Calculated properties

Within LDA (VWN), TaNb (space group R-3m) (remark: doubtful: it includes the strain energy of another functional's geometry) is found to have a mixing enthalpy (reference states: Nb and Ta, both in space group Fd-3m) of -21.06 meV per atom.